[LAK on r²SCAN geometries] am-InGaZnO₄, O atom (bonded to 2 In, 1 Ga and 1 Zn; 2.64 Å from the defect) at interstitial H (charge -1; as H on metal; nearest metals In at 1.8 Å, In at 1.8 Å, Ga at 2.7 Å, Ga at 3.1 Å and In at 3.2 Å) (remark: such values missed their lab check; a learned potential made the glass; usually not the lowest form at this charge; the sign means little, as η is near 1): quadrupole coupling C_Q of ¹⁷O = 1.26 MHz